## gurimite (barium orthovanadate)
r2SCAN results
remark: without LO-TO splitting
highest phonon wavenumber at q = 0 (without LO–TO splitting): 872 1/cm